Compound, Symmetry, Theory, Strongest infrared line wavenumber [cm^-1], Intensity of the strongest infrared line [km/mol], Summed IR intensity ΣI_IR [km/mol], Highest polar LO phonon frequency [cm^-1], experiment
monoclinic Cd2Ge2As3P, "C2, monoclinic", r²SCAN+rVV10 and r²SCAN, 361, 304, 1608, 369, -
monoclinic Ca2V(PO4)(P2O7), "P21/c, monoclinic", r²SCAN+U and HSE06, 1056, 1383, 13218, 1245, -
monoclinic Bi2FeSnO6, "P21/c, monoclinic", r²SCAN+U and HSE06, 369, 1228, 9824, 616, -
triclinic BaAg(SeO4)2, "P-1, triclinic", r²SCAN and HSE06, 781, 1614, 5879, 925, -
Sb2Te2O7, C2/m, r²SCAN+rVV10 and r²SCAN, 135, 1875, 10683, 784, -
β-WO3, "Pbcn, orthorhombic", r2SCAN meta-GGA, 597, 2014, 9340, 1050, -
monoclinic SrYCuS3, "P21/m, monoclinic", r2SCAN meta-GGA, 212, 567, 2226, 324, -
hexagonal K5AuP2, "P63/mmc, hexagonal", r²SCAN+rVV10 and r²SCAN, 287, 751, 1541, 324, -
orthorhombic La2CoO4, -, r²SCAN+U and HSE06, 226, 1924, 6018, 673, -
monoclinic Cu(NH3)2Br, "C2/c, monoclinic", r²SCAN+rVV10 and r²SCAN, 3344, 1859, 4625, 3434, -
rhombohedral Ba2TeSe, "R-3m, rhombohedral", r²SCAN+rVV10 and r²SCAN, 106, 398, 668, 159, -
tetragonal Zn2OS, "I-42d, tetragonal", r2SCAN meta-GGA, 289, 680, 1818, 508, -
orthorhombic MgScVS4, "Imma, orthorhombic", r²SCAN and PBEsol+U, 240, 1027, 4200, 410, -
CuNiFe4O8, C2/m, r²SCAN+U and HSE06, 560, 1824, 11612, 721, -
orthorhombic CsB3H8, "Cmcm, orthorhombic", r2SCAN meta-GGA, 2505, 583, 2659, 2567, -
rhombohedral Cr2Ta2O11, "R-3m, rhombohedral", r²SCAN+rVV10 and r²SCAN, 796, 8894, 28496, 1102, -
monoclinic BaIr4S8, "C2/m, monoclinic", r2SCAN meta-GGA, 245, 289, 1582, 452, -
Na2CuAs, Cmcm, r2SCAN meta-GGA, 117, 147, 626, 306, -
orthorhombic LiMgVO4, "Cmcm, orthorhombic", r2SCAN meta-GGA, 862, 954, 4737, 985, -
cristobalite-type GeO2, "P41212, tetragonal", r2SCAN meta-GGA, 846, 812, 1762, 963, -
monoclinic Sr2Mg(BO3)2, "C2/m, monoclinic", r2SCAN meta-GGA, 1271, 2216, 7419, 1388, -
rhombohedral BaSnF6, "R-3, rhombohedral", r2SCAN meta-GGA, 531, 605, 1663, 602, -
triclinic Bi3W2SbO12, "P1, triclinic", r2SCAN meta-GGA, 698, 3168, 25820, 992, -
monoclinic AgSc(CO3)2, "C2/c, monoclinic", r2SCAN meta-GGA, 1347, 2850, 9674, 1641, -
Mg3V2O8, Cmce, r2SCAN meta-GGA, 839, 1767, 10016, 959, -
rhombohedral Ca3SiO5, R3m, r2SCAN meta-GGA, 939, 789, 5907, 996, -
B1 BaO, -, r2SCAN meta-GGA, 103, 1500, 1500, 404, "zone-centre LO phonon = 13.02 THz (rock salt, 300 K, inelastic neutron scattering)"
triclinic Ge4Se3S, "P-1, triclinic", r²SCAN+rVV10 and r²SCAN, 165, 576, 2687, 294, -
tetragonal CdZnTe2, "I-42d, tetragonal", r²SCAN+rVV10 and r²SCAN, 174, 118, 520, 197, -
K3TaSe4, Pnma, r²SCAN+rVV10 and r²SCAN, 284, 171, 877, 302, -
NiSn2F6, C2/c, r²SCAN+U and HSE06, 313, 403, 2856, 521, -
tetragonal Sr5Au2O8, "I4/mmm, tetragonal", r2SCAN meta-GGA, 532, 3137, 7473, 619, -